Calculated properties

crystal, space group, functional, result
orthorhombic Pt4PbSb3, Imm2, r2SCAN meta-GGA, relative width of the superconducting gap distribution on the Fermi surface (r2SCAN functional) 64 %; clean-limit coherence length (r2SCAN) 495 nm; clean-limit London penetration depth (r2SCAN) 48 nm; λ⟨ω²⟩ 59 meV²; logarithmic average phonon frequency ω_log in r2SCAN 7.9 meV
Rh3In2Se2, R-3m, r2SCAN meta-GGA, relative width of the superconducting gap distribution on the Fermi surface (r2SCAN functional) 53 %; intrinsic coherence length ξ0 356 nm; clean-limit London penetration depth (r2SCAN) 81 nm; twice the first moment of the Eliashberg function α²F(ω) in r2SCAN 106 meV²; logarithmic average phonon frequency ω_log in r2SCAN 11.3 meV
tetragonal Rh2Be, I4/mmm, r2SCAN meta-GGA, relative width of the superconducting gap distribution on the Fermi surface (r2SCAN functional) 58 %; clean-limit coherence length (r2SCAN) 117 nm; defect-free London length λL 37 nm; twice the first moment of the Eliashberg function α²F(ω) in r2SCAN 297 meV²; logarithmic average phonon frequency ω_log in r2SCAN 19.2 meV
tetragonal MgPdH, P4/mmm, r2SCAN meta-GGA, relative width of the superconducting gap distribution on the Fermi surface (r2SCAN functional) 125 %; clean-limit coherence length (r2SCAN) 886 nm; clean-limit London penetration depth (r2SCAN) 34 nm; twice the first moment of the Eliashberg function α²F(ω) in r2SCAN 1851 meV²; logarithmic average phonon frequency ω_log 32.4 meV
tetragonal BaAu2Si2, I4/mmm, r2SCAN meta-GGA, relative width of the superconducting gap distribution on the Fermi surface (r2SCAN functional) 45 %; clean-limit coherence length (r2SCAN) 376 nm; defect-free London length λL 45 nm; twice the first moment of the Eliashberg function α²F(ω) in r2SCAN 200 meV²; logarithmic average phonon frequency ω_log in r2SCAN 10.3 meV
ErB2C2, P4/mbm, r2SCAN meta-GGA, relative width of the superconducting gap distribution on the Fermi surface (r2SCAN functional) 28 %; clean-limit coherence length (r2SCAN) 231 nm; clean-limit London penetration depth (r2SCAN) 46 nm; twice the first moment of the Eliashberg function α²F(ω) in r2SCAN 1483 meV²; logarithmic average phonon frequency ω_log in r2SCAN 35.5 meV; depairing critical current density in the clean limit 21 MA/cm²
tetragonal LiTl2, I4/mmm, r2SCAN meta-GGA, relative width of the superconducting gap distribution on the Fermi surface (r2SCAN functional) 17 %; clean-limit coherence length (r2SCAN) 237 nm; clean-limit London penetration depth (r2SCAN) 40 nm; twice the first moment of the Eliashberg function α²F(ω) in r2SCAN 77 meV²; logarithmic average phonon frequency ω_log in r2SCAN 4.9 meV
rhombohedral YScS2, R-3m, r2SCAN meta-GGA, relative width of the superconducting gap distribution on the Fermi surface (r2SCAN functional) 50 %; clean-limit coherence length (r2SCAN) 96 nm; clean-limit London penetration depth (r2SCAN) 43 nm; twice the first moment of the Eliashberg function α²F(ω) in r2SCAN 270 meV²; logarithmic average phonon frequency ω_log in r2SCAN 15.4 meV